Calculated properties

HSE06+D3 run on GeAsSe (Pnna), neutral Se vacancy, Se-rich finished: formation energy = 1.76 eV
r2SCAN run on Hf5Ir2Cu3AlSn4 (P1), neutral Cu vacancy, Cu-rich finished: formation energy = 2.02 eV
r2SCAN+D4 run on alpha-GeSe (Pnma), neutral Se vacancy, Se-rich finished: formation energy = 2.40 eV
r2SCAN run on ScInO3 (Ibca), neutral O vacancy, O-rich finished: formation energy = 4.82 eV
r2SCAN run on Ca2WTeO8 (Pnc2), neutral O vacancy, O-rich finished: formation energy = 2.39 eV
r2SCAN+rVV10 run on La2ZrS5 (Pnma), neutral S vacancy, S-rich finished: formation energy = 3.51 eV
r2SCAN+rVV10 run on KBiSe2 (R-3m), neutral Bi vacancy, Bi-rich finished: formation energy = 4.16 eV
r2SCAN run on BaSr8CaSi4Se8 (R-3m), neutral Se vacancy, Se-rich finished: formation energy = 4.80 eV
r2SCAN run on Li2GaAlO4 (R-3m), neutral Ga vacancy, Ga-rich finished: formation energy = 9.51 eV
r2SCAN run on Cu5Ta4O12 (C2/m), neutral O vacancy, O-rich finished: formation energy = 3.77 eV
r2SCAN+rVV10 run on Ca4SnSe5 (I4/m), neutral Se vacancy, Se-rich finished: formation energy = 3.95 eV
r2SCAN+rVV10 run on AgHgCd2InTeS4 (P1), neutral Ag vacancy, Ag-rich finished: formation energy = 1.23 eV
PBEsol run on Ba2HfOsO6 (Fm-3m), neutral O vacancy, O-rich finished: formation energy = 5.29 eV
r2SCAN run on Y5Zr3N8 (R-3m), neutral N vacancy, N-rich finished: formation energy = 4.22 eV
r2SCAN+U+rVV10 run on CoSc2HfO6 (Ibca), neutral O vacancy, O-rich finished: formation energy = 6.60 eV
r2SCAN+rVV10 run on Ca7Ge2S6 (R-3m), neutral S vacancy, S-rich finished: formation energy = 5.39 eV
HSE06 run on TaSbO5 (C2), neutral O vacancy, O-rich finished: formation energy = 2.56 eV
r2SCAN run on W3ReC4 (Fmm2), neutral C vacancy, C-rich finished: formation energy = 2.68 eV
r2SCAN+rVV10 run on Ba4AsTe2Br (Cmmm), neutral Br vacancy, Br-rich finished: formation energy = 4.35 eV
r2SCAN run on Sm3IrIn5 (P-62m), neutral Sm vacancy, Sm-rich finished: formation energy = 3.74 eV
r2SCAN run on Li18CaMg2Hf6Zr6N24 (C2/m), neutral N vacancy, N-rich finished: formation energy = 3.21 eV
r2SCAN+rVV10 run on CdInAsTe (Pmn2_1), neutral Cd vacancy, Cd-rich finished: formation energy = 2.37 eV
r2SCAN run on HfIrZn (Cmcm), neutral Zn vacancy, Zn-rich finished: formation energy = 1.63 eV
r2SCAN run on B9C3N8 (P-4m2), neutral N vacancy, N-rich finished: formation energy = 5.20 eV
r2SCAN run on pyrochlore Lu2Sn2O7, neutral O vacancy, O-rich finished: formation energy = 3.85 eV
r2SCAN run on HfPd2Ag (I4/mmm), neutral Pd vacancy, Pd-rich finished: formation energy = 2.45 eV
r2SCAN run on ZrGeO4 (I41/a), neutral Ge vacancy, Ge-rich finished: formation energy = 9.99 eV
r2SCAN+U run on FeAsO4 (P3_121), neutral O vacancy, O-rich finished: formation energy = 2.89 eV
r2SCAN run on Li3GeBO5 (Pna2_1), neutral Ge vacancy, Ge-rich finished: formation energy = 8.64 eV
r2SCAN run on HfNb3C3 (I4_132), neutral C vacancy, C-rich finished: formation energy = 2.09 eV
r2SCAN+U run on V3(PO4)2 (Cmc2_1), neutral vanadium vacancy, V-rich finished: formation energy = 0.60 eV
HSE06+D3 run on TlBi4In6GaS18 (Pm), neutral S vacancy, S-rich finished: formation energy = 0.54 eV